Compound & Space group & System & Functional & Result \\
\hline
α-Al$_{2}$O$_{3}$ & - & Ga–Cl defect pair ($\mathrm{Ga_{Al}}$–$\mathrm{Cl_{O}}$), charge +2, spin 1/2, about C1 symmetry & PBEsol on HSE06 geometries & net spin magnetization summed over all Al sites -0.01 electrons; net spin magnetization summed over all Cl sites 0.01 electrons; net spin magnetization summed over all Ga sites 0.00 electrons; net spin magnetization summed over all O sites 1.00 electrons \\
wurtzite AlN & P63mc & Li on Al's site, charge 0, spin 1, about Cs symmetry & DFT-HSE06 & net spin magnetization summed over all Al sites 0.00 electrons; net spin magnetization summed over all Li sites 0.06 electrons; net spin magnetization summed over all N sites 1.94 electrons \\